Simulation summary

compound & space group & theory & result \\
\hline
Al$_2$Au$_3$Ag & C2/m & r²SCAN & minimum Au–Al interatomic distance 2.58 Å; minimum Ag–Au interatomic distance 2.73 Å \\
Mo$_5$Zr & C2/m & r²SCAN & nearest-neighbour Mo–Mo distance 2.66 Å; minimum Zr–Mo interatomic distance 2.83 Å \\
Pr$_2$GeO$_4$CN$_2$ & P$\bar{1}$ & r²SCAN & minimum C–N interatomic distance 1.22 Å; minimum Ge–O interatomic distance 1.71 Å; minimum Pr–O interatomic distance 2.33 Å \\
Bi$_3$Y$_8$Te$_4$Se & R$\bar{3}$m & r²SCAN+rVV10 & minimum Y–Se interatomic distance 2.93 Å; minimum Y–Bi interatomic distance 3.07 Å; minimum Y–Te interatomic distance 3.08 Å \\